Simulation summary

Calculations on B₃In₂N₅ (I4̄m2) (pressure: 4 GPa) with r2SCAN yield a lattice parameter a of 2.836 Å, a cell length c of 22.25 Å, a ρ of 6.160 g/cm3, an avg. NN distance r_NN of 1.767 Å, a min. In–1NN distance of 2.063 Å and a longest In–X distance (X = first-shell neighbor) of 2.099 Å.

With HSE06+D3, we obtain for hexachlorobenzene (C₆Cl₆) (under biaxial strain of +0.5% in the (100) plane) a lattice parameter a of 8.178 Å, a lattice parameter b of 3.961 Å, a cell length c of 16.80 Å, a ρ of 1.950 g/cm3, an avg. NN distance r_NN of 1.547 Å and a min. C–1NN distance of 1.397 Å.

Calculations on PtSSe (P3m1) (under uniaxial strain of +1% in the [112̄0] direction) with r²SCAN+D3(BJ) yield a lattice parameter a of 3.638 Å, a cell length c of 20.60 Å, a ρ of 8.558 g/cm3, an avg. NN distance r_NN of 2.443 Å, a min. S–1NN distance of 2.405 Å and a longest S–X distance (X = first-shell neighbor) of 2.425 Å.

Calculations on Co₄Ga₂MnV (R3̄m) (ordered, space group R3̄m, 100% unlike pairs) with PBEsol yield a lattice parameter a of 4.006 Å, a cell length c of 19.61 Å, a ρ of 8.796 g/cm3 and an avg. NN distance r_NN of 2.430 Å.

Calculations on F₄Gd₃S₂ (I4/mmm) (under uniaxial strain of -1.5% in the [001] direction) with PBEsol yield a lattice parameter a of 3.885 Å, a cell length c of 19.05 Å, a ρ of 7.065 g/cm3, an avg. NN distance r_NN of 2.495 Å, a min. Gd–1NN distance of 2.335 Å and a longest Gd–X distance (X = first-shell neighbor) of 2.808 Å.

With r2SCAN, we obtain for Pd3Se4 (C2/m) a lattice parameter a of 12.85 Å, a lattice parameter b of 3.836 Å, a cell length c of 6.396 Å, a ρ of 7.643 g/cm3, an avg. NN distance r_NN of 2.548 Å and an angle β between the conventional lattice vectors a and c of 118.9 deg.

Experimentally, Se (trigonal gray, P3121) at ambient pressure has a density of 4.8088 g/cm³ (X-ray density). With rVV10, we obtain for Se (R-3m) (at 8 GPa) a lattice parameter a of 3.255 Å, a cell length c of 14.54 Å, a ρ of 5.896 g/cm3, an avg. NN distance r_NN of 2.211 Å and a shortest distance between selenium and a neighbouring atom of 2.211 Å.

With r2SCAN, we obtain for ordered Cd₀.₃₇₅Zn₀.₆₂₅Te (R3m) (pressure: 6 GPa) a lattice parameter a of 4.270 Å, a cell length c of 84.89 Å, a ρ of 6.262 g/cm3, an avg. NN distance r_NN of 2.603 Å, a min. Te–1NN distance of 2.556 Å and a longest Te–X distance (X = first-shell neighbor) of 2.721 Å.